crystal & symmetry & case & functional & remark & net spin moment of the cell [μB] & largest spin moment on one atom [μB] \\
\hline
GaAl2B2As5 & R3m & Pb substituting for Ga, 1 in 4 & AM05 & doubtful & 0.466 & 0.070 \\
W$_{3}$MoS$_{2}$Se$_{6}$ & No. 187 & neutral native molybdenum interstitial (Mo$_{i}$), 36-atom supercell & DFT (LDA) & doubtful & 0.269 & 0.068 \\